## melilite-type MgBa₂Ge₂O₇
DFT-HSE06 results
calculated least direct gap: 5.69 eV

## CuNi₂ [I4/mmm]
DFT-r2SCAN results
shear modulus: 87 GPa
Young's modulus: 227 GPa

## ilmenite-type MnNiO₃
r²SCAN+U results
shear modulus: 109 GPa
Young's modulus: 277 GPa

## HfTi4N6 [Cmcm], (130) surface
DFT-r2SCAN results
surface energy: 1.66 J/m2

## NbMgO₄ [P1̄], (010) facet
r²SCAN+rVV10 results
semilocal electron affinity: 2.28 eV
semilocal ionisation energy: 5.77 eV

## RuMgO₄ [P2₁/c], (111̄) facet
DFT-r2SCAN results
surface energy: 0.52 J/m2

## GaLa₃O₆ [Cmc2₁], (110) facet
DFT-r2SCAN results
adsorption energy of H2O by r2SCAN: -1.18 eV

## ZnPt₅P [P4/mmm]
DFT-r2SCAN results
calculated band gap: 0.00 eV

## Ca3Pd2Zn3 [Cmcm]
DFT-r2SCAN results
volume: 21.6 Å³/atom

## Y4InTe3 [Pm-3m], (100) surface
RPBE results
adsorption energy of H by RPBE: -0.10 eV

## AgTbBaTe₃ [Cmcm]
DFT-r2SCAN results
remark: 4f moments left out
net moment: 0.00 μB/atom

## TaTiN [Cmmm], (021) facet
DFT-r2SCAN results
work function: 4.34 eV

## GaZn₂O₂N [Cmc2₁]
DFT-r2SCAN results
energy of formation: -1.30 eV/atom

## NbNiP [Pnma], (101) surface, no spin
DFT-r2SCAN results
work function: 4.83 eV

## TcSi₇O₁₆ [P1]
r²SCAN0 results
energy of formation: -2.82 eV/atom

## ZnK₂Te₂ [Ibam]
G0W0@r²SCAN (with r²SCAN's spin-orbit coupling added) results
calculated least direct gap by G0W0 with spin-orbit coupling: 3.52 eV
calculated excess of the least direct gap over the band gap by G0W0 with spin-orbit coupling: 0.14 eV

## Co₇Ge₈WTe₈ [P1], (010) facet
DFT-r2SCAN results
surface energy: 0.74 J/m2

## Ga₂Rh₂La [P4/nmm]
DFT-PBEsol results
energy of formation: -0.80 eV/atom

## ZnAu₃Na₂ [R3̄m]
r²SCAN+rVV10 results
energy of formation: -0.35 eV/atom

## Pd₂Se₃ [Pmmn], (001) facet
r²SCAN+rVV10 results
surface energy: 0.14 J/m2

## delta-SnAu
r²SCAN+rVV10 results
bulk modulus: 92 GPa

## LuLa₁₅Si₂₄O₇₂ [P1]
DFT-r2SCAN results
energy of formation: -3.35 eV/atom

## Al₃₁InBa₁₆O₆₄ [P1]
DFT-r2SCAN results
energy of formation: -3.28 eV/atom

## AlNi₂Lu₂ [Immm]
DFT-PBEsol results
volume: 17.1 Å³/atom

## Sn₃NiLi₂O₈ [P4₃32]
DFT-r2SCAN results
density: 5.61 g/cm³
energy above competing phases: 2 meV/atom
cohesive energy: 4.70 eV/atom

## HgPb₂Ca₅Br₁₆ [Cm]
HSEsol results
volume: 34.5 Å³/atom

## SnAg₃Ca₄ [R3̄m], neutral missing Ca atom (VCa)
DFT-r2SCAN results
change of the net moment by a vacancy: 0.00 μB

## InBiO₄ [P2/c]
DFT-r2SCAN results
volume: 13.1 Å³/atom

## Sc₂SbS [Pnma]
r²SCAN+rVV10 results
elongation of the equilibrium shape: 1.05
flatness of the equilibrium shape: 1.032
share of the equilibrium shape on its main form of face: 25 %
mean surface energy of the equilibrium shape: 1.13 J/m²
formation energy of a 5 nm particle: -1.459 eV per atom
sphericity of the equilibrium shape: 0.96

## Fe₃Mg₄SrP₁₆O₄₈ [P1̄]
r²SCAN+U results
shear modulus: 37 GPa
Young's modulus: 94 GPa

## Pd₁₈Ge₉F [P6̄], treated as non-magnetic
DFT-r2SCAN results
volume: 15.0 Å³/atom

## Sc2S3 [Fddd], Cr on Sc's site
the study of a defect (r²SCAN, against HSE06's band edges) results
defect's formation energy in mid-gap, under the growth that favours it: 0.21 eV